Calculated properties

formula	symmetry	case	method	remark	result
Ti₂NbHfO₈(010) slab	Cmmm	10.0 Å film	HSE	doubtful: it includes the strain energy of another functional's geometry	surface energy 0.63 J/m2
BiRh₂La₂	-	film with its surfaces parallel to the (100) planes, about 8 Å thick (on the ordered crystal's own axes)	GGA-PBEsol	doubtful	density of states within about 0.2 eV of the Fermi level 0.413 states/eV per atom
CdI2-type HfTe₂	-	Mg incorporated on the Hf sublattice (Mg_Hf), 1 in 9	r²SCAN	-	density of states within about 0.4 eV of the Fermi level 0.279 states/eV per atom
ordered AlTe₀.₇₅S₀.₂₅	Pm3̄m	-	GGA-PBEsol	-	density of states within about 0.4 eV of the Fermi level 0.365 states/eV per atom; highest zone-centre vibration of the computed cell 230.2 cm⁻¹
SrYBS4	P21/m	Zn substituting for B, 1 in 4	r²SCAN	-	lattice constant a 6.297 Å; lattice constant b 6.235 Å; lattice constant c 8.019 Å; mean distance from the doped site to its 4 nearest neighbours 2.271 Å; change in volume per atom 2.143 %
Al₄NiRh₂Ir(101̄0) slab	R3̄m	4.8 Å film	GGA-PBEsol	-	density of states within about 0.2 eV of the Fermi level 0.490 states/eV per atom
RhIr₄	C2/m	Pt incorporated on the Rh sublattice (Pt_Rh), 1 in 6	HSE	doubtful: it includes the strain energy of another functional's geometry	substitution energy 0.35 eV
Cu₄PtLa	P6̄m2	-	MS-B86bl	-	density of states within about 0.4 eV of the Fermi level 0.454 states/eV per atom